Formula  Space group  System  Functional  Nearest He–C separation [angstrom]  He–vacancy distance (vacancy on the nearest ideal Ta site) [angstrom]
tantalum carbide  Fm-3m  He at a vacancy trap on the Ta sublattice, He adjacent to 6 C  r²SCAN  2.30  0.00